First-principles data

[HSE06] Mg2SiO4 (space group No. 148): formation energy per atom = -2.91 eV atom⁻¹ [experimental value: Mg2SiO4 (forsterite, Pnma): formation enthalpy = -2178.5 kJ/mol (298 K)]
[r²SCAN] Ag3In8Ga (space group P422), (211) surface: surface formation energy = 0.55 J m⁻²